Calculated properties

Task: estimate the RPBE result for the C_S–C_S pair in 2H-MoS2 (2H polytype, at the measured lattice, charge 0, D3h symmetry).
Answer: bond length r(C–C) in the defect center 1.732 Å

Q: What does harmonic transition-state theory on rev-vdW-DF2 give for IrCl(CO)3* → IrCl(CO)2* + CO* on Ir(111) precovered with 11.6 Al atoms/nm² (1.03 nm² cell) (remark: this method missed its lab check on clean surfaces' barriers; the surface itself rearranges; an adsorbed state may be short-lived; it may split as it lands; the search may have missed a lower arrangement of the layer; the path may rise further; only an estimate, as no saddle converged; may be too fast, as any rise to the separated fragments isn't counted; further bonds break past the saddle)?
A: The log₁₀ of the forward rate constant k_f (s⁻¹) at 200 °C is -9.6, the log₁₀ of the forward rate constant k_f (s⁻¹) at 300 °C is -5.8 and the log₁₀ of the forward rate constant k_f (s⁻¹) at 400 °C is -3.1.

Q: What does rev-vdW-DF2 give for an ordered monolayer of the alcohol C12H26O (R-OH → RO* + ½ H2, R = dodecyl) on bare Co(0001) surface (4.76 molecules per nm², 1 per cell) (remark: this kind of calculation missed its lab check; such changes were mostly too negative)?
A: The coating-induced work function change is -2.12 eV.

Q: What does harmonic transition-state theory on RPBE//rev-vdW-DF2 give for the reaction Ti(N(CH3)2)3(Cp)* → Ti(cyclo[CCHCHCHCH])(N(CH3)2)3* + H* on N/Ti-terminated TiN(100) (remark: the reactant is unbound in this method, so this means little)?
A: The log₁₀ of the forward rate constant k_f (s⁻¹) at 200 °C is 5.4, the log₁₀ of the forward rate constant k_f (s⁻¹) at 300 °C is 6.9 and the log₁₀ of the forward rate constant k_f (s⁻¹) at 400 °C is 8.0.

Task: estimate the detailed balance with unit sticking on rev-vdW-DF2 result for ring fragment cyclo[CH(CH3)CH2CH2CH2CH2] on Al-terminated D0_23-ZrAl3(110) (remark: this method missed its lab check on binding energies).
Answer: log10 k_des(200 °C) in s⁻¹ 11.3, log10 k_des(300 °C) in s⁻¹ 12.0 and log10 k_des(400 °C) in s⁻¹ 12.5

Q: What does r²SCAN give for O_i in amorphous InGaZnO4 generated with a cooling rate of 270 K/ps (at a site where it rests at charge 0 as a peroxide ion, with O bonded to Ga at 1.98 Å, Ga at 2.12 Å, and O bonded to In at 2.09 Å, In at 2.22 Å) (remark: a learned potential made the glass; not checked against measurements, and a related check on crystals missed; a single hole may be bound too weakly; one site in one model; includes a lasting rearrangement of the glass; a lower form of another sort isn't counted; the holes would rather be in the valence band)?
A: The trap level E_t − E_v (1−/2−) is -0.24 eV.

Task: estimate the r²SCAN result for Ti replacing Al at the coincident-site interface formed by Al-terminated θ-CuAl2(001) and TiN(001) (one solute atom per 0.72 nm², matched at 1:4 surface cells, rotated by 0°, TiN strained by 0.3% and 0.3%) (remark: this method missed its lab check; an idealized interface, with no sites tried inside the TiN).
Answer: solute-induced change in the work of separation per solute atom in the Rice-Wang model, solute on the CuAl2 side after fracture (negative = embrittling) 0.19 eV and change in ideal work of separation per unit area on solute segregation, solute remaining on the CuAl2 surface 0.04 J/m²

Task: estimate the r2SCAN with semicore states result for an O atom (bonded to 1 In, 1 Ga and 2 Zn at 1.87 to 2.28 Å) in amorphous In-Ga-Zn oxide (In:Ga:Zn = 1:1:4) (defect-free, quenched sample 6) (remark: such values missed their lab check; a learned potential made the glass).
Answer: electric quadrupole coupling constant C_Q of the O-17 nucleus 1.51 MHz

Q: What does r2SCAN on HSE06 geometries give for La on Zr's site next to Ti on Hf's site in HfZrO4 [Pc] (polar orthorhombic phase, Hf and Zr in alternate (001) planes, charge -2, spin 1/2, about C1 symmetry)?
A: The total net spin on hafnium atoms is 0.02 electrons, the total net spin on lanthanum atoms is 0.00 electrons, the total net spin on oxygen atoms is 0.08 electrons, the total net spin on titanium atoms is 0.87 electrons and the total net spin on zirconium atoms is 0.03 electrons.

Q: What does ωB97M-V//ωB97X-D3(BJ) give for the gas-phase dissociative electron attachment e⁻ + GaMe3(py) → GaMe3⁻ + pyridine (py: pyridine) (remark: not checked against measurements)?
A: The E_th (thermochemical, 0 K) is 0.96 eV.

Task: estimate the G0W0@ωB97X-D3(BJ)//ωB97X-D3(BJ) result for gaseous NiCp (name: (cyclopentadienyl)nickel) (remark: not checked against measurements).
Answer: binding energy of occupied level 13, counted from the highest, with levels of like energy grouped 10.7 eV, binding energy of occupied level 14, counted from the highest, with levels of like energy grouped 12.7 eV, binding energy of occupied level 15, counted from the highest, with levels of like energy grouped 13.0 eV, binding energy of occupied level 16, counted from the highest, with levels of like energy grouped 13.4 eV, binding energy of occupied level 17, counted from the highest, with levels of like energy grouped 13.4 eV and binding energy of occupied level 18, counted from the highest, with levels of like energy grouped 13.5 eV

Task: estimate the PBEsol on HSE06 geometries result for the Cu_i–Lu_Hf pair in monoclinic HfO2 [No. 14] (charge +1, spin 1/2, about C1 symmetry, nucleus: O with 1 Cu at 1.91 Å and 3 Hf at 2.13 to 2.19 Å, 1.91 Å from the atom with the most spin).
Answer: isotropic hyperfine parameter a for ¹⁷O -27.0 MHz, anisotropic part b of the ¹⁷O hyperfine interaction (A∥ = a_iso + 2b) -19.0 MHz, ¹⁷O quadrupole coupling constant -3.60 MHz and integrated spin magnetization in the atom's Voronoi volume 0.113 electrons

Task: estimate the RPBE//rev-vdW-DF2 result for CH3CHOH/Rh(111) (methylcyclopentadienyl precoverage 1.9 nm⁻²) (1.57 nm² cell) (remark: the same calculation in rev-vdW-DF2 missed its lab check on clean surfaces; the clean surface's cell may differ in width).
Answer: ΔE_ads relative to the clean surface (positive = weaker adsorption) 0.29 eV

Q: What does ωB97X-D3(BJ) give for the pre-reaction complex of the gas-phase protolysis MoBr4 + CH3OH → Mo(CH3O)Br3 + HBr (triplet)?
A: The H–Br distance (bond formed in the reaction) is 2.73 Å and the bond order (Mayer) of the H–Br bond formed on going from reactants to products is 0.00.

Q: What does dielectric-dependent range-separated hybrid r2SCAN give for Zr adatom on free-standing monolayer h-BN (remark: the electrons may not be bound; such values missed their lab check)?
A: The trap level E_t − E_v (0/1−) is 6.93 eV and the defect level ε(0/-1) with respect to the vacuum level is -0.91 eV.

Q: What does DD-PBE0 on HSE06 geometries give for the V_N–Zr_Al pair in AlN (charge 0, spin 1, about Cs symmetry, nucleus: Zr with 4 N at 2.10 to 2.86 Å, part of the defect and with the most spin) (remark: not checked against measurements)?
A: The e²qQ/h (⁹¹Zr) is 20.5 MHz.